Computed values

1. the reaction Rh(C2H4)2(acac)* → Rh(C2H4)(acac)* + C2H4* on Rh(111) precovered with 11.4 Al per nm², 1.57 nm² cell, acac: acetylacetonate: optB88-vdW//rev-vdW-DF2 (remark: the same calculation in rev-vdW-DF2 missed its lab check on clean surfaces' barriers; the surface itself rearranges; it may split as it lands; the layer has a lower arrangement that the search missed; the barrier may be far too high, as the path may not begin at the reactant's lowest pose; the search may have missed a lower arrangement of the layer) forward activation barrier from the adsorbed reactant 1.15 eV